| formula | symmetry | system | functional | result |
|---|---|---|---|---|
| tetragonal PbSr3Se4 | P4/mmm, tetragonal | biaxial ε∥ = +1%, (001) plane | SevenNet-0+D3(BJ) (machine-learned potential) | volume 30.3 Å³/atom |
| monoclinic In2ScTe2S2 | Cm, monoclinic | - | PET-OMat-S (machine-learned potential) | energy of formation -0.75 eV/atom |